DFT results

compound, symmetry, system, theory, remark, result
GaN, P63mc, "Mg on Ga's site at the perfect basal screw dislocation, Burgers vector 1/3⟨11-20⟩, line along ⟨11-20⟩, core structure: shuffle set, in the middle of a six-membered ring, one defect per 12.7 Å of line", DFT (r2SCAN), -, "distance between magnesium and its closest atom in the bulk, charge -1 2.03 Å; Löwdin atomic charge on Mg in the bulk (q = -1) 1.64 e"
single Mg atom inserted into an organosilicate glass network (SiCOH) with a 2:3 ratio of methyl groups to Si atoms, -, "total cell charge +2, mean over cells of the lowest-energy site", DFT (r2SCAN), this method missed its lab check; the glass is a bond-switching model, shortest Mg–X distance (X = any atom) 2.04 Å
interstitial Mg atom in low-density a-SiO2, -, "total cell charge +1, mean over cells of the lowest-energy site", DFT (r2SCAN), this method missed its lab check; the glass is a bond-switching model, shortest Mg–X distance (X = any atom) 1.98 Å
elemental silicon (Si), No. 227, "Mg_i at the 90° Shockley partial, Burgers vector 1/6⟨112⟩, line along ⟨110⟩, glide plane (111), core structure: glide set, with the double-period reconstruction, one defect per 15.4 Å of line", DFT (r2SCAN), -, "distance between magnesium and its closest atom in the bulk, charge +2 2.5 Å; Löwdin atomic charge on Mg in the bulk (q = +2) 1.61 e"